First-principles data

1. orthorhombic ordered LaP$_{0.75}$Sb$_{0.25}$ [Cmmm, no. 65]: r2SCAN meta-GGA ΔE$_f$ -1.71 eV/atom
2. orthorhombic PSF$_3$ [Pmn2$_1$, no. 31]: r²SCAN+D4 ΔE$_f$ -2.14 eV/atom
3. PbHg4Se5 [Imm2]: DFT (PBEsol) ΔE$_f$ -0.21 eV/atom
4. orthorhombic Ti$_2$Co$_2$Ag [Immm, no. 71]: DFT (PBEsol) ΔE$_f$ -0.12 eV/atom